Simulation summary

When orthorhombic LVOP is calculated with r2SCAN+U, the P a-axis RMS displacement at 298 K is 0.067 angstrom, the root-mean-square displacement of phosphorus atoms along b at 298 K is 0.057 angstrom, the rms vibrational amplitude of phosphorus in the c direction at 298 K is 0.058 angstrom, the O a-axis RMS displacement at 298 K is 0.088 angstrom, the root-mean-square displacement of oxygen atoms along b at 298 K is 0.090 angstrom and the rms vibrational amplitude of oxygen in the c direction at 298 K is 0.080 angstrom.
When CuNi9O10 (P-1, No. 2) (600 K) is calculated with r2SCAN+U, the upper cut-off frequency enclosing 50% of the integrated spectral thermal conductivity κ(ω) is 94 1/cm and the upper cut-off frequency enclosing 90% of the integrated spectral thermal conductivity κ(ω) is 230 1/cm.
We ran r2SCAN meta-GGA on CeHo3S6 (P21/m, No. 11) (600 K) and found that its lattice thermal conductivity κ_L is 1.7 W m⁻¹ K⁻¹, its k_L (no isotope scattering) is 1.7 W m⁻¹ K⁻¹, its κ_L at 100 nm grain size is 1.4 W m⁻¹ K⁻¹, its lattice thermal diffusivity (D_lat) is 1.0 mm²/s, its C_V per unit volume is 1.73 MJ/(m³ K) and its specific-heat-weighted anharmonic phonon linewidth in percent of frequency is 3.9.
When ZrTiAs (I4/mmm, No. 139) is calculated with r2SCAN meta-GGA (remark: without LO-TO splitting), the highest Γ-point phonon frequency is 351 1/cm.
We ran r2SCAN meta-GGA on face-centered cubic metallic silver and found that its mean Ag on-site force constant is 79 N/m.
We ran r2SCAN + SOC on electrons in HgP2 (R3m) (remark: The undoped crystal's own electrons and holes change the coefficient by 10 μV/K or more up to 10¹⁸ per cm³ at 600 K and up to 10¹⁹ at 900 K, and the second set's often at heavier doping and lower temperature too. Those values hang on the gap, and on giving electrons and holes the same relaxation time. r2SCAN usually makes a gap too narrow. HSE06 gives these bands a gap of 0.66 eV) and found that its maximum PF/τ at 300 K is 26 ×10¹⁰ W/(m K² s), its maximum PF/τ at 600 K is 75 ×10¹⁰ W/(m K² s) and its maximum PF/τ at 900 K is 130 ×10¹⁰ W/(m K² s).
We ran r2SCAN meta-GGA on Ba3Sc2H2O5 (I4/mmm, No. 139) (600 K) and found that its lattice thermal conductivity κ_L is 3.0 W m⁻¹ K⁻¹, its k_L (no isotope scattering) is 3.0 W m⁻¹ K⁻¹, its κ_L at 100 nm grain size is 2.2 W m⁻¹ K⁻¹, its lattice thermal diffusivity (D_lat) is 1.3 mm²/s, its C_V per unit volume is 2.37 MJ/(m³ K) and its specific-heat-weighted anharmonic phonon linewidth in percent of frequency is 5.8.
When SrCa2P2 (P-3m1, No. 164) (300 K) is calculated with r2SCAN+rVV10, the cubic-to-harmonic force ratio in percent at classical thermal displacements is 18, the percentage contribution of four-phonon processes to the scattering of heat-carrying phonons is 6 and the coherences' conductivity κ_C as a percentage of total lattice thermal conductivity is 3.